{"compound": "CdHg₂Te₂S", "space_group": "Cmc2₁", "method": "r²SCAN+rVV10", "root mean square displacement (RMSD) of Hg along the crystallographic a axis at 298 K [Å]": 0.188, "u_rms(Hg) along b at 298 K [Å]": 0.206, "u_rms of Hg along c at 298 K [Å]": 0.207, "root mean square displacement (RMSD) of Cd along the crystallographic a axis at 298 K [Å]": 0.171, "u_rms(Cd) along b at 298 K [Å]": 0.154, "u_rms of Cd along c at 298 K [Å]": 0.148}